We ran r²SCAN on an In atom (with a share of the trapped electrons; neighbours O at 2.06, 2.12, 2.46 and 2.51 Å; nearest metal In at 2.96 Å; 1.78 Å from the defect) at an O vacancy (charge 0; the missing O was bonded to 2 In and 1 Zn; nearest metals In at 1.8 Å, In at 1.9 Å, Zn at 2.0 Å, Ga at 3.0 Å and Zn at 3.4 Å) in non-crystalline InGaZnO4 formed by cooling at 3 kelvin per picosecond (remark: not checked against measurements; a learned potential made the glass; with the core hole its sign may differ) and found that its initial-state In 1s core-level binding energy shift relative to the In average in the defect-free film is 0.27 eV and its In 1s BE shift (initial state only, same atom, defective minus pristine) is 0.33 eV.

When CF2 adsorbed on Si-CH3-terminated a-SiO2 (4.1 Si-CH3 nm⁻²) (adsorbed without dissociation, 0.69/nm²) is calculated with r2SCAN+rVV10 (remark: one small patch, and a learned potential made the glass; at best metastable, as a reacted form is lower in r2SCAN+rVV10), the minimum nonbonded C(ads)···O(surf) distance is 2.84 Å and the largest C-F bond length change upon adsorption is -0.004 Å.

When an O atom (neighbours Zn at 1.95 Å (which has 3 O), In at 2.06 Å (4 O), In at 2.12 Å (5 O); 2.58 Å from the defect) at interstitial H (charge -1; as H on metal; nearest metals Zn at 1.6 Å, In at 2.1 Å, In at 2.3 Å, Zn at 2.6 Å and Zn at 3.1 Å) in amorphous In-Zn oxide (In:Zn = 1:1) is calculated with HSE06 ΔSCF on r2SCAN geometries (remark: not checked against measurements; a learned potential made the glass; usually not the lowest form at this charge; includes a lasting rearrangement of the glass; without the cell's charged background, about 0.2 eV higher per unit of positive charge), the O 1s core-level binding energy shift relative to the O average in the defect-free film is -0.35 eV.

When Sr on Si's site in zinc-blende GeSi in F-43m is calculated with HSE06 (remark: a charge may not be stable), the lowest stable charge state q is -2 e.